Calculated properties

NaCuHfS$_3$ (space group #63) by r2SCAN+rVV10 with independent particles and HSE06's gap, where absorption reaches 1 per μm (remark: by direct transitions alone, 0.09 eV above the indirect gap) -> absorption onset (α = 1 μm⁻¹) 1.63 eV
KAg$_2$PS$_4$ (space group #121), gap: HSE06, wavelength: 589, thickness: 500 by r2SCAN with independent particles and HSE06's gap, where absorption reaches 1 per μm (remark: by direct transitions alone, 1.16 eV above the indirect gap) -> absorption onset (α = 1 μm⁻¹) 3.44 eV
K$_2$ZnPF (space group #194) by r2SCAN+rVV10 with independent particles and HSE06's gap, where absorption reaches 1 per μm -> absorption onset (α = 1 μm⁻¹) 2.13 eV
RaHgTeS (space group #186) by r2SCAN with independent particles and vdW-DF-cx's gap, where absorption reaches 1 per μm -> absorption onset (α = 1 μm⁻¹) 0.41 eV
MgTa$_2$O$_3$N$_2$ (space group #12) by r2SCAN with independent particles and HSE06's gap, where absorption reaches 1 per μm -> absorption onset (α = 1 μm⁻¹) 2.88 eV
CaCN$_2$ (space group #166) by r2SCAN+rVV10 with independent particles and HSE06's gap, where absorption reaches 1 per μm (remark: by direct transitions alone, 0.84 eV above the indirect gap) -> absorption onset (α = 1 μm⁻¹) 5.70 eV